Calculated properties

According to r2SCAN, KCu3F8 [C2/m] has an effective mass of electrons of 2.10 m_0. At the r2SCAN+U level, NiTaO4 [I41md] shows an effective mass of electrons of 5.40 m_0. At the r2SCAN level, Ca₆Rh₅O₁₅ [R32, #155] shows an effective mass of electrons of 15.00 m_0. At the r2SCAN level, CrAsS [Pca2₁, #29] shows an effective mass of electrons of 1.10 m_0.